Calculated properties

Within PBEsol on HSE06 geometries, aluminum at the boron position complexed with oxygen at the nitrogen position in h-boron nitride [P63/mmc] (at the measured lattice, charge 0, spin 1/2, about Cs symmetry, nucleus: B with 3 N at 1.44 to 1.45 Å, 2.56 Å from the atom with the most spin, mean of 2 alike) is found to have an isotropic hyperfine parameter a for ¹¹B of -0.28 MHz, a b(¹¹B) (A∥ = a + 2b) of -1.26 MHz, an e²qQ/h for ¹¹B of 3.35 MHz and an integrated spin magnetization in the atom's Voronoi volume of 0.024 electrons.